crystal & symmetry & functional & result \\
\hline
HfTaGaC & P-3m1 & PBEsol & elastic stiffness coefficient c33 293.8 GPa; elastic stiffness coefficient c44 130.5 GPa; Hill-averaged Poisson ratio 0.223; longitudinal wave velocity of the polycrystalline aggregate 5.227 km s⁻¹; transverse sound velocity v_t of the polycrystalline aggregate 3.122 km s⁻¹; θ_D from elastic constants 418.1 K \\
Ta4Cr3 & P6/mmm & PBEsol & elastic stiffness coefficient c33 393.1 GPa; elastic stiffness coefficient c44 75.25 GPa; Hill-averaged Poisson ratio 0.340; longitudinal wave velocity of the polycrystalline aggregate 5.001 km s⁻¹; transverse sound velocity v_t of the polycrystalline aggregate 2.462 km s⁻¹; θ_D from elastic constants 333.2 K \\
TaNi6Ga & P-6m2 & PBEsol & elastic stiffness coefficient c33 399.1 GPa; elastic stiffness coefficient c44 62.99 GPa; Hill-averaged Poisson ratio 0.331; longitudinal wave velocity of the polycrystalline aggregate 5.590 km s⁻¹; transverse sound velocity v_t of the polycrystalline aggregate 2.811 km s⁻¹; θ_D from elastic constants 416.4 K \\
Sc2Cu2GeSn & P3m1 & PBEsol & elastic stiffness coefficient c33 162.4 GPa; elastic stiffness coefficient c44 75.86 GPa; free-carrier plasma energy in the ab plane 2.404 eV; ρ_0λ averaged over transport directions 49.85 10⁻¹⁶ Ω m²; product of resistivity and electron mean free path in the ab plane 40.64 10⁻¹⁶ Ω m²; Hill-averaged Poisson ratio 0.235 \\
CoSiN2 & P6_3/mmc & PBEsol & elastic stiffness coefficient c33 671.7 GPa; elastic stiffness coefficient c44 113.6 GPa; Hill-averaged Poisson ratio 0.325; longitudinal wave velocity of the polycrystalline aggregate 8.460 km s⁻¹; transverse sound velocity v_t of the polycrystalline aggregate 4.311 km s⁻¹; θ_D from elastic constants 682.2 K \\
Ta2V3Fe & R-3m & HSE06 & elastic stiffness coefficient c33 391.5 GPa; elastic stiffness coefficient c44 109.5 GPa; Hill-averaged Poisson ratio 0.320; longitudinal wave velocity of the polycrystalline aggregate 5.785 km s⁻¹; transverse sound velocity v_t of the polycrystalline aggregate 2.978 km s⁻¹; θ_D from elastic constants 410.0 K \\
Zr2AgAl2 & P4/mbm & PBEsol & elastic stiffness coefficient c33 171.6 GPa; elastic stiffness coefficient c44 104.6 GPa; Hill-averaged Poisson ratio 0.237; longitudinal wave velocity of the polycrystalline aggregate 5.897 km s⁻¹; transverse sound velocity v_t of the polycrystalline aggregate 3.462 km s⁻¹; θ_D from elastic constants 430.6 K \\
YTeCl & P4/nmm & vdW-DF2 & elastic stiffness coefficient c33 106.1 GPa; elastic stiffness coefficient c44 22.37 GPa; Hill-averaged Poisson ratio 0.305; longitudinal wave velocity of the polycrystalline aggregate 4.230 km s⁻¹; transverse sound velocity v_t of the polycrystalline aggregate 2.242 km s⁻¹; θ_D from elastic constants 247.0 K \\
TaTi4C5 & I4/m & PBEsol & elastic stiffness coefficient c33 597.6 GPa; elastic stiffness coefficient c44 194.8 GPa; Hill-averaged Poisson ratio 0.203; longitudinal wave velocity of the polycrystalline aggregate 8.916 km s⁻¹; transverse sound velocity v_t of the polycrystalline aggregate 5.441 km s⁻¹; θ_D from elastic constants 826.9 K \\
Rb2PoCl6 & I4/m & PBEsol & elastic stiffness coefficient c33 14.77 GPa; elastic stiffness coefficient c44 2.77 GPa; Hill-averaged Poisson ratio 0.335; longitudinal wave velocity of the polycrystalline aggregate 2.022 km s⁻¹; transverse sound velocity v_t of the polycrystalline aggregate 1.008 km s⁻¹; θ_D from elastic constants 107.2 K \\
Ti4RhAu & P4/mmm & PBEsol & elastic stiffness coefficient c33 185.9 GPa; elastic stiffness coefficient c44 96.75 GPa; Drude ħω_p (rms average over x, y and z) 3.377 eV; free-carrier plasma energy in the ab plane 3.626 eV; unscreened plasma frequency along c 2.813 eV; ρ_0λ averaged over transport directions 16.57 10⁻¹⁶ Ω m² \\
AlSiS3 & P-31m & LDA & elastic stiffness coefficient c33 30.93 GPa; elastic stiffness coefficient c44 3.95 GPa; Hill-averaged Poisson ratio 0.271 \\